First-principles data

Within r2SCAN+rVV10, the (110) monoclinic Cu2In2Te3S surface (C2, no. 5) is found to have a surface formation energy of 0.50 J m-2.